Computed values

When a neutral Al-on-Y antisite defect (AlY) (site 1 of 2) in yttrium orthoaluminate (YAlO3) (space group No. 146) (40-atom cell, chemical potentials of the pure elements) is calculated with GGA-PBE, the E_f is 3.2 eV.

When a neutral Se self-interstitial (Se_i) in MoSeTe (space group No. 186) (24-atom cell, chemical potentials of the pure elements) is calculated with LDA (remark: doubtful: it includes the strain energy of another functional's geometry), the E_f is 2.9 eV.

We ran MACE-MPA-0 (machine-learned potential) on a neutral Ru vacancy (site 2 of 2) in WMoRu6 (space group P-6m2) (24-atom cell, from the pure elements) and found that its E_f is 2.9 eV.

When a neutral Nb-on-Li antisite defect (NbLi) in Li2TaNbO6 (space group No. 38) (30-atom cell, chemical potentials of the pure elements) is calculated with r²SCAN (remark: doubtful: it includes the strain energy of another functional's geometry), the E_f is 3.3 eV.

When the neutral S vacancy (VS) in a sheet of Sb2SSeTe (35-atom cell, chemical potentials of the pure elements) is calculated with GGA-PBE (remark: doubtful: it includes the strain energy of another functional's geometry), the E_f is 1.3 eV.

We ran MACE-MPA-0 (machine-learned potential) on a neutral Hg vacancy in CaHg (space group Cmmm) (under +1% of biaxial strain in the (110) plane, 32-atom cell, Hg-rich) and found that its E_f is 1.2 eV.

When the neutral S vacancy (VS) (site 3 of 3) in NbWS3Se (space group No. 156) (24-atom cell, chemical potentials of the pure elements) is calculated with PET-OMAD-S (machine-learned potential) (remark: doubtful: it includes the strain energy of another functional's geometry), the E_f is 3.8 eV.

When a neutral Mo vacancy in MoS3 (space group Imma) (32-atom cell, Mo-rich) is calculated with PET-MAD-S 1.6 (machine-learned potential), the E_f is 2.8 eV.